DFT results

Q: What does DFT (PBE) give for V(Te)^{0} (next to 6 Pb) in Pb5CdTe6 (lead cadmium telluride) (P-1, No. 2) (24-atom supercell, referenced to the pure elements)?
A: The formation energy is 2.0 eV.

Q: What does r2SCAN meta-GGA give for a (001) slab of NaBiO2 (sodium bismuth oxide) (P21/m, No. 11) (film 19.4 angstroms in thickness) (remark: doubtful: the cells may differ in a second way, such as a distortion that only some of them made, so their differences needn't come from the stated change)?
A: The ionization energy is 4.4 eV.

Task: estimate the DFT (PBEsol) result for a (100) slab of IrO2 (iridium oxide) (P42/mnm, No. 136) (film 6.8 angstroms in thickness).
Answer: computed band gap 0.0 eV
Measurements on bulk IrO2 (rutile, P42/mnm) find a band gap of 0 eV (metallic, no gap).

Task: estimate the DFT (PBE) result for a (11-20) slab of NiAs-type AlAs (film 5.6 angstroms in thickness).
Answer: density of states within about 0.4 eV of the Fermi level 0.377 states/eV per atom